Simulation summary

Within r²SCAN+rVV10, BaZnBi2 (P4/nmm) is found to have an unscreened Drude plasma energy of 4.49 eV, a minimum unscreened ħω_p over polarizations of 0.68 eV, a ħω of the lowest plasmon of 11.19 eV, a solar absorptivity of the opaque material of 51 %, a daylight transmittance of a 10 nm film of 33 % and a spectral extent of optical hyperbolicity of 1.05 eV.

Cu3TeS (P21/m) was studied in r²SCAN+rVV10, where its unscreened Drude plasma energy equals 2.87 eV, its minimum unscreened ħω_p over polarizations equals 1.82 eV, its ħω of the lowest plasmon equals 1.93 eV, its width of the transparency window above the plasmon equals 0.00 eV, its solar absorptivity of the opaque material equals 60 % and its daylight transmittance of a 10 nm film equals 73 %.

Within r²SCAN, HfZrPd4Zn2 (P4/mmm) is found to have an unscreened Drude plasma energy of 5.32 eV, a ħω of the lowest plasmon of 12.86 eV, a localised surface plasmon Q factor (−ε1/ε2) for 633 nm light of 0.05, a solar absorptivity of the opaque material of 39 %, a daylight transmittance of a 10 nm film of 47 % and a spectral extent of optical hyperbolicity of 0.00 eV.

Within r²SCAN, Ca3MgIn2 (Cmmm) is found to have an unscreened Drude plasma energy of 5.46 eV, a minimum unscreened ħω_p over polarizations of 5.30 eV, a localised surface plasmon Q factor (−ε1/ε2) for 633 nm light of 0.25, a solar absorptivity of the opaque material of 36 %, a daylight transmittance of a 10 nm film of 30 % and a ⟨ε2^inter⟩ (800–2500 nm) of 12.

Ir8Mg (I4/mmm) was studied in r²SCAN, where its unscreened Drude plasma energy equals 3.97 eV, its minimum unscreened ħω_p over polarizations equals 3.30 eV, its localised surface plasmon Q factor (−ε1/ε2) for 633 nm light equals 0.46, its solar absorptivity of the opaque material equals 26 %, its daylight transmittance of a 10 nm film equals 11 % and its spectral extent of optical hyperbolicity equals 0.00 eV.

Au2PtSn4 (C2/m) was studied in r²SCAN, where its unscreened Drude plasma energy equals 5.90 eV, its minimum unscreened ħω_p over polarizations equals 4.40 eV, its ħω of the lowest plasmon equals 13.95 eV, its localised surface plasmon Q factor (−ε1/ε2) for 633 nm light equals 0.42, its solar absorptivity of the opaque material equals 30 % and its daylight transmittance of a 10 nm film equals 17 %.

Within r²SCAN+rVV10, SrCa3Ni (Pmn21) is found to have an unscreened Drude plasma energy of 2.18 eV, a minimum unscreened ħω_p over polarizations of 1.94 eV, a ħω of the lowest plasmon of 5.02 eV, a localised surface plasmon Q factor (−ε1/ε2) for 633 nm light of 1.2, a solar absorptivity of the opaque material of 32 % and a daylight transmittance of a 10 nm film of 50 %.

Within r²SCAN, CLa6S5 (C2/m) is found to have an unscreened Drude plasma energy of 3.96 eV, a minimum unscreened ħω_p over polarizations of 3.79 eV, a ħω of the lowest plasmon of 11.83 eV, a solar absorptivity of the opaque material of 52 %, a daylight transmittance of a 10 nm film of 75 % and a spectral extent of optical hyperbolicity of 0.00 eV.

C2Ti3Zn MAX phase was studied in r²SCAN, where its unscreened Drude plasma energy equals 3.55 eV, its minimum unscreened ħω_p over polarizations equals 1.76 eV, its ħω of the lowest plasmon equals 12.87 eV, its solar absorptivity of the opaque material equals 47 %, its daylight transmittance of a 10 nm film equals 32 % and its spectral extent of optical hyperbolicity equals 0.00 eV.

Within r²SCAN, BaCuGa3 (Cmcm) is found to have an unscreened Drude plasma energy of 4.92 eV, a minimum unscreened ħω_p over polarizations of 4.40 eV, a ħω of the lowest plasmon of 11.73 eV, a localised surface plasmon Q factor (−ε1/ε2) for 633 nm light of 0.43, a solar absorptivity of the opaque material of 38 % and a daylight transmittance of a 10 nm film of 31 %.

ScMgAu2Ga2 (P-3m1) was studied in r²SCAN, where its unscreened Drude plasma energy equals 5.77 eV, its minimum unscreened ħω_p over polarizations equals 5.15 eV, its ħω of the lowest plasmon equals 12.58 eV, its localised surface plasmon Q factor (−ε1/ε2) for 633 nm light equals 0.09, its solar absorptivity of the opaque material equals 40 % and its daylight transmittance of a 10 nm film equals 31 %.

Within r²SCAN, elemental uranium (Cmcm) is found to have an unscreened Drude plasma energy of 5.74 eV, a minimum unscreened ħω_p over polarizations of 5.55 eV, a ħω of the lowest plasmon of 14.91 eV, a localised surface plasmon Q factor (−ε1/ε2) for 633 nm light of 0.15, a solar absorptivity of the opaque material of 29 % and a daylight transmittance of a 10 nm film of 8 %.